Computed values

r2SCAN molecular dynamics predicts that the recoil ejection of S2MoF3 from the surface of 1L MoS<sub>2</sub> + 2.9 F nm⁻² (kick along the outward normal to the group S2MoF3 as a whole, which has 2 S-Mo bonds to the surface and whose S lies 3.93 Å below the highest atom, 1.40 nm² cell at 0 K, one trajectory after a recoil of 4.113 eV) has a Δz(S<sub>2</sub>MoF<sub>3</sub>, t = 27.66 fs) of 0.510 Å, a Δz(S<sub>2</sub>MoF<sub>3</sub>, t = 60.35 fs) of 1.03 Å, a Δz(S<sub>2</sub>MoF<sub>3</sub>, t = 99.58 fs) of 1.51 Å and a Δz(S<sub>2</sub>MoF<sub>3</sub>, t = 158.42 fs) of 2.01 Å.